| Crystal | Space group | Theory | Remark | ΔEf [eV/atom] | measured |
|---|---|---|---|---|---|
| Cd3STe2 | C2 | r²SCAN | - | -0.5 | - |
| ruthenium monosilicide | Immm | RPA@r²SCAN | doubtful: it includes the strain energy of another functional's geometry | -0.5 | RuSi (phase not stated): formation enthalpy -84.5 kJ/mol (298 K) |